DFT results

| crystal | space group | system | method | remark | result |
|---|---|---|---|---|---|
| bond scission of adsorbed CCHCHCHCCH2CH2CO that gives CCHCHCHCCHCH2CO* and H* on rhodium (111) | - | - | rev-vdW-DF2 | not checked against measurements | surface reaction energy ΔE, each adsorbate in its own cell -0.09 eV |
| gaseous SFCl | - | name: chlorofluorosulfur | ωB97X-D3(BJ) | - | Hirshfeld charge on S 0.15 e; Hirshfeld charge on F -0.11 e; Hirshfeld charge on Cl -0.04 e |
| gaseous In(N(CH3)2)(CH3)2 | - | - | ωB97X-D3(BJ) | - | μ_tot 0.82 D |
| the aqueous cleavage of the Ge-O bond of Ge(OH)3-OSiH3 (a cluster model of SiGe's oxide) by H2SO4 | - | 3 further explicit waters, etchant at 1 mol/L, its parts already together, associative path | ωB97M-V/C-PCM//B3LYP-D4 | this method missed its lab check; the change with temperature is unreliable | decadic logarithm of the Eyring–Polanyi rate per bond in s⁻¹ at 80 °C with the pre-formed etchant complex at 1 mol dm⁻³ 5.5; decadic logarithm of the Eyring–Polanyi rate per bond in s⁻¹ at 160 °C with the pre-formed etchant complex at 1 mol dm⁻³ 4.9 |
| non-crystalline InGaZnO4 | - | O atom (bonded to 1 Ga and 3 Zn; 3.35 Å from the defect) at interstitial H (charge -1; as a hydroxyl; nearest metals Ga at 2.4 Å, Ga at 2.5 Å, Ga at 2.7 Å, In at 2.8 Å and Ga at 2.9 Å) | LAK on r²SCAN geometries | such values missed their lab check; a learned potential made the glass; it may ionize in a larger cell; metals trap two of the electrons, and in HSE06 such forms are almost never as stable as charge +1 | oxygen-17 quadrupolar coupling C_Q -3.14 MHz |
| reaction SiH4* + Cl* → SiH3* + HCl* on Si-terminated ZrSi2(021) (axes c < a < b) | - | - | harmonic transition-state theory on RPBE//rev-vdW-DF2 | probably too high; only an estimate, as no saddle converged | log₁₀(k_1/s⁻¹), forward step, per site with θ = 1 for each adsorbed reactant, T = 200 °C -2.6; log₁₀(k_1/s⁻¹), forward step, per site with θ = 1 for each adsorbed reactant, T = 300 °C 0.0; log₁₀(k_1/s⁻¹), forward step, per site with θ = 1 for each adsorbed reactant, T = 400 °C 1.9; log10 of the backward rate constant in site⁻¹ s⁻¹ at 300 °C and unit coverages 5.4 |
| In-Ga-Zn oxide (amorphous, 2:1:1 metal atomic ratio) | - | H atom (of a hydroxyl; nearest O at 0.987 and 1.84 Å; its O has In at 2.27 Å (which has 6 O), In at 2.27 Å (5 O), In at 2.40 Å (5 O)) at an O vacancy holding two H (charge +2; as one H on metal and a hydroxyl; the missing O was bonded to 3 In; nearest metals In at 1.9 Å, In at 2.1 Å, In at 2.3 Å, In at 3.1 Å and Ga at 3.3 Å) | HSE06 on r²SCAN geometries | such values missed their lab check, which had only other elements; a learned potential made the glass | C_Q(²H) 0.227 MHz; asymmetry parameter of the nuclear quadrupole interaction 0.07 |
| alpha-Ga2O3 | - | Pd_Ga, chemical potentials referenced to the elemental phases | rev-vdW-DF2 with HSE06 band edges | not checked against measurements | E_form (E_F at midgap) 4.05 eV; most stable charge state with the Fermi level at midgap 1 e |
| amorphous In-Ga-Zn oxide (In:Ga:Zn = 3:1:1) | - | O atom (bonded to 1 In, 1 Ga and 2 Zn; 2.99 Å from the defect) at an O vacancy holding one H (charge -1; as H on metal; the missing O was bonded to 2 In and 1 Zn; nearest metals In at 1.6 Å, In at 2.1 Å, In at 2.2 Å, Zn at 2.6 Å and Zn at 3.1 Å) | LAK on r²SCAN geometries | such values missed their lab check; a learned potential made the glass; it may ionize in a larger cell; metals trap two of the electrons, and in HSE06 such forms are almost never as stable as charge +1 | oxygen-17 quadrupolar coupling C_Q 1.52 MHz |
| polar orthorhombic (Pca21) HfO2 with Yb on 12.5% of the cation sites and compensating vacancies on 3.12% of the O sites | - | stress-free, one quasi-random Hf28Yb4O62 cell, uniform polarization reversal with oxygen crossing the cation planes, through Pbcm | LDA | the same calculation in r2SCAN+rVV10 missed its lab check; real films switch at far lower fields | E_c,int from the path's maximum slope, forward direction 26.4 MV/cm; intrinsic switching field from the maximum slope of the energy path, backward 30.0 MV/cm |
| hydroxylated low-cristobalite SiO2(101) with 4.9 non-geminal silanols per nm² | - | etch step (*O)3SiF + HF(g) + H2O(g) → (*O)2SiF2 + *OH + H2O(g) (HF breaking the Si-O back bond, with H2O as the proton's relay), 1.63 nm² surface cell | ωB97M-V//r²SCAN+rVV10 with a CCSD(T) cluster correction | r2SCAN+rVV10 missed its lab check on barriers; a lower path may exist | ΔE‡ relative to the adsorbed state 1.48 eV; apparent activation barrier relative to the separated reactants 0.32 eV; reverse activation energy from the adsorbed products 0.63 eV |
| C–O bond cleavage in chemisorbed CO, leaving C and O adatoms on Ir(111) | - | - | harmonic transition-state theory on rev-vdW-DF2 | this method missed its lab check on barriers | log10 of the forward rate coefficient in s⁻¹ at 200 °C -20.5; log10 of the forward rate coefficient in s⁻¹ at 300 °C -14.8; log10 of the forward rate coefficient in s⁻¹ at 400 °C -10.8; log10 of the backward rate constant in site⁻¹ s⁻¹ at 300 °C and unit coverages -3.0; log10 of the reactive sticking coefficient at 300 °C -12.2 |
| the reaction SiFCH3* → SiCH3* + F* on W(110) | - | - | optB88-vdW//rev-vdW-DF2 | not checked against measurements | surface reaction energy ΔE, each adsorbate in its own cell -0.47 eV |
| O-site vacancy in 1:5 Ga:Zn amorphous oxide (cation atomic ratio) | - | mean of O bonded to 1 Ga and 3 Zn | r2SCAN | a learned potential made the glass; not checked against measurements | relative energy with respect to the average oxygen site, charge +2 0.12 eV |
| beta-Si3N4 | P63/m | Ge on Si's site next to a vacancy of N, charge -2, spin 1/2, on the N site with 3 Si at a mean 1.74 Å, about Cs symmetry, nucleus: N with 2 Si at 1.66 to 1.67 Å and 1 Ge at 2.15 Å, 2.15 Å from the atom with the most spin, mean of 2 alike | DD-PBE0 on HSE06 geometries | - | isotropic hyperfine parameter A_iso of ¹⁴N 38.4 MHz; dipolar hyperfine coupling T of ¹⁴N (A∥ = A_iso + 2T) 3.98 MHz; ¹⁴N nuclear quadrupole coupling constant -1.71 MHz; site spin magnetisation (Voronoi-cell integration) 0.093 electrons |
| hydroxylated monoclinic ZrO2(-111) with 4.5 bridging OH nm⁻² | - | reaction [C5H7O2]* + Ru(EtCp)2 → EtCp* + [C5H7O2]Ru(EtCp)* (Ru(EtCp)2 = bis(ethylcyclopentadienyl)ruthenium) at a full inhibitor layer of acetylacetone (enol) (bound by Hacac + OH* → C5H7O2* + H2O; 3.0 per nm²), 1.33 nm² supercell | r²SCAN+rVV10 | not checked against measurements; from a constrained structure, not a true saddle | ΔE_TS (vs. separated reactants) 5.32 eV; ΔE‡ (from the adsorbed state) 6.02 eV |
| bare Ru(0001) | - | reaction AlMe2(OiPr) → AlMe(OiPr)* + Me* (AlMe2(OiPr) = isopropoxodimethylaluminium) at a full inhibitor layer of acetic acid (bound by AcOH → C2H3O2* + ½ H2; 7.6 per nm²), 1.57 nm² cell, gas at 10 Pa | transition-state theory on rev-vdW-DF2//r²SCAN+rVV10 | not checked against measurements; from a constrained structure, not a true saddle; with estimated vibrations | log10 of the surface reaction rate constant relative to the adsorbed state, k in s⁻¹, T = 250 °C -30.6 |
| gaseous PH2(OtBu) | - | name: (tert-butoxy)phosphine | ωB97X-D3(BJ) | - | E_ZPE 3.952 eV |
| free pair of neutral potassium and gold atoms | - | most stable electronic state found | scalar-relativistic r²SCAN | - | E_HOMO at R = 0.7 Å -3.39 eV; E_HOMO at R = 0.8 Å -3.76 eV; E_HOMO at R = 0.9 Å -3.83 eV; E_HOMO at R = 1 Å -3.80 eV; E_HOMO at R = 1.1 Å -3.68 eV; E_HOMO at R = 1.2 Å -3.55 eV |
| monoclinic HfO2 | P21/c | interstitial Ta, charge 0, spin 1/2, about C1 symmetry, nucleus: Hf with 7 O at 2.03 to 2.26 Å, 5.19 Å from the atom with the most spin | HSE06 | hardly checked against measurements for such a metal; the orbital term is left out, and may be large; the isotropic part lacks core polarization | Hf-177 isotropic HFCC 11.0 MHz; b(¹⁷⁷Hf) in A∥ = a + 2b 0.47 MHz |
| bond scission of adsorbed MoOF that gives MoO* and F* on molybdenum (321) | - | - | RPBE//rev-vdW-DF2 | this method puts whole depositions too far uphill | surface reaction energy ΔE, each adsorbate in its own cell -0.58 eV |
| free pair of neutral magnesium and argon atoms | - | ΔE = E_pair − ΣE_atom, lowest electronic state identified | scalar-relativistic LDA | not checked against measurements | potential energy of interaction with the atoms 2.6 Å apart 0.304 eV; potential energy of interaction with the atoms 2.8 Å apart 0.149 eV; potential energy of interaction with the atoms 3 Å apart 0.057 eV; potential energy of interaction with the atoms 3.25 Å apart -0.004 eV; potential energy of interaction with the atoms 3.5 Å apart -0.030 eV; potential energy of interaction with the atoms 3.75 Å apart -0.037 eV |
| one Hf atom on a free-standing 1H-MoSe2 monolayer with a top-bottom Se vacancy pair at the closest possible separation | - | adsorption site, 79-atom periodic sheet | HSE06+rVV10 on r²SCAN+rVV10 geometries | - | highest occupied molecular orbital (HOMO) energy with respect to the vacuum on the atom's side of the sheet -5.40 eV; LUMO energy relative to the vacuum level on the atom's side -3.85 eV |
| Mg-doped wurtzite ZnO with Mg on 75% of cation sites | - | zero external stress, single Mg36Zn12O48 SQS cell, concerted ferroelectric switching via layered hexagonal geometry | PBEsol | not checked against measurements | ferroelectric switching barrier 12.8 meV per formula unit; relative energy of the reversed state (initial state = 0, dopants not redistributed) -0.2 meV per formula unit |
| CHBr + I⁻ channel of DEA to gaseous CHBrI | - | - | r²SCAN-D4//ωB97X-D3(BJ) | not checked against measurements; a ground state's spin is unsure | thermodynamic energy threshold E_thr at 0 K -0.47 eV |
| gaseous SO2Cl2⁺ | - | doublet, cation of: sulfuryl chloride | ωB97X-D3(BJ) | - | Hirshfeld charge on S 0.56 e; net charge on each O atom from Hirshfeld population analysis -0.04 e; net charge on each Cl atom from Hirshfeld population analysis 0.26 e; spin population (Hirshfeld) of the sulfur atom 0.01; Hirshfeld spin on each O 0.48; Hirshfeld spin on each Cl 0.02 |
| wurtzite Al0.75Sc0.25N with La on 4.17% of the cation sites | - | stress-free, one quasi-random Al34Sc12La2N48 cell | r²SCAN+rVV10 | not checked against measurements | lattice constant a 3.252 Å; c 5.063 Å |
| C | Fd-3m | interstitial B, charge +1, no free-carrier scattering, 1e20 defects/cm³ | r²SCAN + T-matrix and Boltzmann transport | this method missed its lab check on dopants that give free carriers | average phonon-defect scattering rate at 4 THz due to force-constant changes only 3.4 ns⁻¹; average phonon-defect scattering rate at 6 THz due to force-constant changes only 29 ns⁻¹; average phonon-defect scattering rate at 8 THz due to force-constant changes only 160 ns⁻¹; average phonon-defect scattering rate at 12 THz due to force-constant changes only 250 ns⁻¹; average phonon-defect scattering rate at 16 THz due to force-constant changes only 130 ns⁻¹; average phonon-defect scattering rate at 24 THz due to force-constant changes only 110 ns⁻¹ |
| amorphous Rh80C20 | - | melt-quenched | PBEsol | some light atoms bonded to each other; not fully relaxed; a learned potential made the glass | gravimetric density 11.1 g cm⁻³ |
| wurtzite GaN | - | As_N, +1 charge state with 1 unpaired e⁻ | PBEsol (partly with r²SCAN force constants) + T-matrix | not checked against measurements; the defect's scattering is probably a little low; a weak resonance can come from the cell's size; leaves out scattering by the defect's spin or reorientation; rough, as its electronic state depends on the k-points; sensitive to a small gap between the defect's levels | resonance frequency for phonon scattering 3.0 THz |
| clean AlN(10-10) | - | F atom (bonded to Al of the surface; F-surface Al 1.68 Å) of reacted SF6 (split into F3S (on N) and 3 × F (on Al)), 1.08 nm⁻² coverage | r²SCAN+rVV10 | other products may be lower | z coordinate relative to the highest non-hydrogen atom of the slab without adsorbate 1.7 Å |
| copper (100) surface, bare before adsorption, with 11.8 × 10¹⁴ I atoms/cm² adsorbed | - | removal of one surface atom as CuI2(g), 1.01 nm² surface cell | rev-vdW-DF2//r²SCAN+rVV10 | not checked against measurements; a rebuilt layer, which a real surface needn't reach; an upper bound | lowest removal energy found among the sites, with any ligands supplied by the surface 1.72 eV |